Task: estimate the r2SCAN+rVV10 result for initially unpassivated ruthenium (101̄0) surface with oxygen adsorbed to an areal density of 6.5 atoms/nm² (0.92 nm² slab cell) (remark: r2SCAN+rVV10's magnetism here may be an artefact).
Answer: mean atoms-in-molecules (AIM) charge by Bader partitioning for added O with Ru coordination number 3 -0.87 e and average O–Ru bond length of added O bonded to 3 Ru 2.008 Å

Task: estimate the r²SCAN result for a freestanding 3-nm-thick (111)-oriented thin film of molybdenum (Mo) (space group Im3̄m) (number of atomic layers N = 33) (remark: this method missed its lab check on elements' work functions).
Answer: electron work function 4.01 eV

Task: estimate the PBEsol ΔSCF on r2SCAN+rVV10 geometries result for an Al atom (in C2H6Al; bonded to 2 C, and to 2 O of the surface) of the adsorbed product of the step O-H* + AlMe3 → O-AlMe2* + CH4 on hydroxylated α-Al₂O₃(0001) termination with 15.3 μ-OH/nm² (surface coverage 0.73 nm⁻²) (remark: not checked against measurements; the product may have lower forms).
Answer: binding-energy shift ΔE_B of the Al 2p3/2 level relative to Al with 3 C neighbors in gaseous Me3Al -2.57 eV

Task: estimate the HSE06 + one-dimensional multiphonon theory result for Feᵢ in zinc-blende Si₀.₅Ge₀.₅ (space group F4̄3m) (ordered compound, not a random alloy, M_tot(q = +1) = 3 μB, M_tot(q = 0) = 2 μB) (remark: other routes probably dominate; such values missed their lab check badly, and real capture can be far faster).
Answer: direct NMP electron capture cross section, 300 K, charge state +1 4.1e-16 cm², direct NMP electron capture cross section, 150 K, charge state +1 8e-17 cm², direct NMP electron capture cross section, 450 K, charge state +1 9.6e-16 cm², direct multiphonon electron capture coefficient at 300 K for the defect in charge state +1 8.3e-09 cm³/s and activation energy of the electron capture cross-section near 300 K, charge state +1 0.06 eV

Task: estimate the transition-state theory on ωB97M(2)//PBE0-D3(BJ) result for the gas-phase reaction SiH3Ph → SiH2 + C6H6 (remark: not checked against measurements).
Answer: log10 of the HPL rate constant k∞ in s⁻¹ at 200 °C -18.0, log10 of the HPL rate constant k∞ in s⁻¹ at 300 °C -12.4 and log10 of the HPL rate constant k∞ in s⁻¹ at 400 °C -8.4

Task: estimate the scalar-relativistic CCSD(T) result for the scandium–bismuth neutral-atom pair in isolation (energies in the center-of-mass system, collision at zero impact parameter, lowest state found) (remark: not checked against measurements).
Answer: distance of closest approach at 300 eV 0.905 Å, distance of closest approach at 1000 eV 0.653 Å and distance of closest approach at 3000 eV 0.4614 Å

Task: estimate the r2SCAN-D4//ωB97X-D3(BJ) result for gaseous LuF3 (name: lutetium trifluoride) (remark: not checked against measurements).
Answer: VIE 12.34 eV, adiabatic ionization energy 12.13 eV, E(neutral) − E(anion) with both at the neutral equilibrium geometry 1.11 eV, adiabatic electron affinity 1.29 eV and vertical electron detachment energy of the anion 1.45 eV

Q: What does RPBE on r2SCAN geometries give for substitutional tungsten on an ruthenium site in a-Ru₅₀Ta₅₀ (site average) (remark: the same calculation in r2SCAN missed its lab check; a learned potential made the glass; some hops don't start from their lowest state; only 2 sites gave a value; sites were chosen for an easy hop of the host's atom)?
A: The ΔQ relative to Ru self-diffusion (ΔE_m − E_b, vacancy mechanism, E_b > 0 for attraction) is 0.08 eV.

Q: What does ωB97X-D3(BJ) give for gaseous MoCl2Br (name: bromodichloromolybdenum)?
A: The harmonic wavenumber of normal mode 1 of 6 in order of increasing frequency is 64 cm-1, the harmonic wavenumber of normal mode 2 of 6 in order of increasing frequency is 80 cm-1, the harmonic wavenumber of normal mode 3 of 6 in order of increasing frequency is 96 cm-1, the harmonic wavenumber of normal mode 4 of 6 in order of increasing frequency is 304 cm-1, the harmonic wavenumber of normal mode 5 of 6 in order of increasing frequency is 426 cm-1 and the harmonic wavenumber of normal mode 6 of 6 in order of increasing frequency is 455 cm-1.

Q: What does B3LYP-D4/C-PCM give for the second transition state in the aqueous cleavage of the Al-N bond of Al(OH)2(H2O)-NHAl(OH)2(H2O) (a cluster model of AlN) by Cl⁻ (3 further explicit waters, etchant at 1 mol/L, a path on which the metal first binds the new group; at this point: Al-N breaks)?
A: The distance between the central Al and the leaving N is 2.939 Å and the absolute value of the imaginary frequency is 98 cm-1.

Task: estimate the r²SCAN result for a Zn atom (neighbours O at 1.88, 1.91, 1.94 and 2.12 Å; nearest metal Ga at 2.88 Å; 2.39 Å from the defect) at interstitial H (charge +1; as a hydroxyl; nearest metals Zn at 2.4 Å, Zn at 2.4 Å, In at 2.7 Å, In at 2.8 Å and In at 2.8 Å) in non-crystalline In–Ga–Zn oxide with [In]:[Ga]:[Zn] = 2:1:3 (remark: not checked against measurements; a learned potential made the glass; without the cell's charged background, about 0.2 eV higher per unit of positive charge; with the core hole its sign may differ).
Answer: ΔE_B(Zn 1s, initial state) with respect to the pristine-film Zn average 0.15 eV and change in the atom's initial-state Zn 1s binding energy on introducing the defect 0.48 eV

Task: estimate the B2GP-PLYP-D3(BJ)//ωB97X-D3(BJ) result for gaseous GeH2(NHMe2) (name: (dimethylamine)dihydridogermanium) (remark: not checked against measurements).
Answer: VIE 7.65 eV, adiabatic ionization energy 6.98 eV, adiabatic electron affinity (optimised anion fragmented but still loosely held together) 0.09 eV and vertical detachment energy of the anion (weakly bound fragments) 1.31 eV

Task: estimate the r2SCAN + Boltzmann transport with a constant mean free path result for D019 AlLa₃ (crystal structure from r2SCAN) (remark: this method missed its lab check; a component's sign depends on the scattering that is assumed).
Answer: low-field ordinary Hall constant at 295 K for a field applied along the a direction (positive if hole-like) -0.400 ×10⁻¹⁰ m³/C, normal Hall coefficient at 295 K in a weak magnetic field parallel to c (negative for n-type conduction) -2.71 ×10⁻¹⁰ m³/C and ordinary Hall coefficient R_0 in the weak-field limit at 295 K, averaged over directions (negative for electron-like carriers) -1.17 ×10⁻¹⁰ m³/C

Q: What does detailed balance with unit sticking on r2SCAN+rVV10//rev-vdW-DF2 give for SiH₂Br₂ adsorbed on the (101̄2) facet of TaSi₂ with Si as the terminating layer (remark: the same calculation in rev-vdW-DF2 missed its lab check on binding energies; some starts fell apart, so it may be short-lived)?
A: The common logarithm of the desorption rate coefficient k_des in s⁻¹ at 200 °C is 6.6, the common logarithm of the desorption rate coefficient k_des in s⁻¹ at 300 °C is 8.4 and the common logarithm of the desorption rate coefficient k_des in s⁻¹ at 400 °C is 9.6.

Q: What does r2SCAN on HSE06 geometries give for a nearest-neighbor V(Ga)–O(N) pair in gallium(III) nitride (GaN) (charge -1, spin 1/2, about C1 symmetry, nucleus: N with 3 Ga at 1.92 to 1.93 Å, with the most spin) (remark: in a test radical the isotropic part was over 25% off the all-electron value)?
A: The ¹⁴N isotropic hyperfine coupling constant is 58.9 MHz and the ¹⁴N dipolar HFCC A_dip (A∥ = A_iso + 2A_dip) is 36.0 MHz.

Task: estimate the harmonic transition-state theory on RPBE//rev-vdW-DF2 result for Al(N(CH₃)₂)2* + NiCl₂* → Al(N(CH₃)₂)2Cl* + NiCl* on the Al/Ni-terminated NiAl(110) surface.
Answer: log10 k_b (s⁻¹ per site, unit coverages) at 300 °C 9.7

Q: What does optB88-vdW//rev-vdW-DF2 give for the decomposition of the HCl adsorbate to Cl and H adatoms on silicon-terminated Mo₅Si₃(110) (remark: not checked against measurements)?
A: The reaction energy relative to isolated adsorbed species, without coadsorbate interactions is -1.91 eV.

Q: What does HSE06 on r2SCAN+rVV10 geometries give for magnesium-doped Hf₀.₅Zr₀.₅O₂, antipolar orthorhombic phase (Pbca), 3.12% of cation sites doped, 1.56% of oxygen sites vacant as compensation (ε_xx = ε_yy = -2% referred to the polar phase's (001) plane, this phase's own lowest-energy orientation, one SQS realization, Zr₁₆Hf₁₅MgO₆₃) (remark: not checked against measurements)?
A: The theoretical electronic band gap (counting any defect levels) is 5.48 eV.

Task: estimate the ωB97M-V//r2SCAN+rVV10 result for bis(tert-butylimido)bis(dimethylamido)molybdenum adsorbed on a full inhibitor layer of butylphosphonic acid (bound by BuPO3H2 + OH* → PC4H10O3* + H2O; 3.4 per nm²), less one molecule per cell, on amorphous SiO₂ surface bearing 4.1 OH groups per nm² (in-plane cell area 1.45 nm²) (remark: not checked against measurements; one patch of a glass that a learned potential made; the slab has a lower form).
Answer: adsorption energy for molecular (undissociated) adsorption, negative if favourable -1.21 eV

Q: What does DD-PBE0 give for N on O's site in amorphous In-Zn oxide (In:Zn = 1:3) (at an O site originally bonded to Zn at 1.96 Å, Zn at 1.96 Å, Zn at 1.99 Å, In at 2.18 Å, Fermi level at the conduction band minimum, against ½N2 and ½O2) (remark: a learned potential made the glass; not checked against measurements, and a related check on crystals missed; a single hole may be bound too weakly; one site in one model; may include the glass's own relaxation)?
A: The defect formation energy, q = 0 is 4.84 eV.

Q: What does harmonic transition-state theory on rev-vdW-DF2 give for CH₃CH₂CH₂CH* → CH₃CH₂CH₂C* + H* on Al/Ir-terminated IrAl(110) (remark: this method missed its lab check on barriers)?
A: The log10(k_1/s⁻¹), forward step, T = 200 °C is 8.1, the log10(k_1/s⁻¹), forward step, T = 300 °C is 9.0, the log10(k_1/s⁻¹), forward step, T = 400 °C is 9.7 and the log10 k_b (s⁻¹ per site, unit coverages) at 300 °C is 2.8.

Task: estimate the r²SCAN result for an O atom (bonded to 3 In; 3.97 Å from the defect) at interstitial H (charge +1; as a hydroxyl; nearest metals In at 2.7 Å, In at 2.7 Å, In at 2.7 Å, Ga at 3.0 Å and In at 3.3 Å) in amorphous In-Ga-O with In:Ga = 1:1 (remark: such values missed their lab check; a learned potential made the glass).
Answer: NQCC C_Q for ¹⁷O 4.70 MHz and η (EFG) 0.79

Task: estimate the HSE06 on r2SCAN geometries result for an O atom (bonded to 3 Ga; 3.07 Å from the defect) at an O vacancy holding one H (charge -1; as H on metal; the missing O was bonded to 2 Ga and 2 Zn; nearest metals Ga at 1.4 Å, Ga at 1.7 Å, Ga at 2.1 Å, Ga at 3.0 Å and Ga at 3.6 Å) in amorphous Ga-Zn-O with Ga:Zn = 5:1 (remark: such values missed their lab check; a learned potential made the glass; metals trap two of the electrons, and in HSE06 such forms are almost never as stable as charge +1).
Answer: NQCC C_Q for ¹⁷O -6.07 MHz

Task: estimate the a collision-limit estimate on ωB97M(2)//PBE0-D3(BJ) result for the gas-phase reaction Ga(CH2Ph)Cl2 → GaCl2 + CH2Ph (remark: not checked against measurements).
Answer: upper limit of log10 k∞ (k∞ in s⁻¹) at 200 °C -10.3, upper limit of log10 k∞ (k∞ in s⁻¹) at 300 °C -5.1 and upper limit of log10 k∞ (k∞ in s⁻¹) at 400 °C -1.4

Task: estimate the ωB97M-V//ωB97X-D3(BJ) result for the gas-phase dissociative ionization e⁻ + BMe(OEt) → BMe⁺ + OEt + 2 e⁻ (remark: not checked against measurements; a structure keeps a stray imaginary mode).
Answer: thermochemical threshold at 0 K 13.30 eV

Task: estimate the r2SCAN+rVV10 result for a freestanding (100)-oriented Hf₀.₅Zr₀.₅O₂ thin film 6 cation layers thick, cut from the ferroelectric orthorhombic Pca2_1 phase (polar c axis, layer-by-layer Hf/Zr ordering, 2 adsorbed NH₃ per face per 26 Å² surface unit cell) (remark: not checked against measurements).
Answer: surface stress σ_s parallel to the 5.04 Å side of the cell (+ tensile, − compressive) -0.95 N/m, surface stress ⊥ 5.04 Å cell edge (+ tensile, − compressive) -1.93 N/m and magnitude of the surface shear stress along the 5.04 Å cell edge 1.60 N/m

Q: What does rev-vdW-DF2 give for atomic Ru adsorbed on Ru/Si-terminated CsCl-type RuSi(110) (remark: this method missed its lab check)?
A: The formation energy relative to Ru(s) is 1.86 eV.

Q: What does HSE06+D3(BJ)//r2SCAN+rVV10 give for Pt/1T-SnS₂ monolayer (single adatom) (including reactions with the surface) (remark: the same calculation in r2SCAN+rVV10 missed its lab check; it reacts with the surface, and a lower structure may well be missing)?
A: The binding energy relative to the free atom (positive = bound) is 4.72 eV.

Q: What does PBE0-D3(BJ)/SMD//B3LYP-D4 give for the aqueous cleavage of the Si-N bond of Si(NHSiH3)2(OH)-NHSiH3 (a cluster model of silicon nitride) by water (helped by H3PO4) (3 further explicit waters, etchant at 1 mol/L, an alternative to the lowest path found, associative path) (remark: this method missed its lab check; ωB97M-V's Si-N barriers are far below those from measured etch rates)?
A: The ΔG‡ at 25 °C (maximum rise in G from the reactants or any prior minimum) is 64.2 kJ/mol.

Q: What does transition-state theory on rev-vdW-DF2//r2SCAN+rVV10 give for the reaction Si-H* + GeH4 → Si-GeH3* + H2 on (110)-oriented silicon terminated with one hydrogen per topmost surface atom (at a gas pressure of 10 Pa, in a 1.25 nm² simulation cell) (remark: this method missed its lab check on sticking probabilities; an upper limit)?
A: The lg(r_net / s⁻¹) per site, competing pathways excluded, T = 150 °C is -21.9, the lg(r_net / s⁻¹) per site, competing pathways excluded, T = 250 °C is -17.3, the lg(r_net / s⁻¹) per site, competing pathways excluded, T = 350 °C is -14.1 and the lg(r_net / s⁻¹) per site, competing pathways excluded, T = 450 °C is -11.8.

Task: estimate the DD-r2SCAN result for V(Hf) in hafnium orthosilicate (HfSiO₄) (space group I4₁/amd) (minimum-energy configuration at every charge state) (remark: a doubtful state; not checked against measurements).
Answer: ε(-2/-4) − E_v 2.81 eV, d(E_T − E_V)/dp, -2/-4 level 20 meV/GPa and pressure dependence of the (-2/-4) level depth below E_C, d(E_C − E_T)/dP 5 meV/GPa

Task: estimate the r2SCAN+rVV10 result for the reaction O-H* + O-InMe2* → (O)2InMe* + CH4 (later ligand exchange; following O-H* + InMe3 → O-InMe2* + CH4; the grafted In is bonded to one O and one OH of the surface) on hydroxylated rutile SnO₂(110) with 4.7 terminal OH and 4.7 μ-OH per nm² (in-plane supercell area 1.29 nm²) (remark: sensitive to the slab's thickness).
Answer: zero-point vibrational energy correction to the barrier height -0.16 eV and ZPE contribution to the reaction energy, taken to the separated products -0.09 eV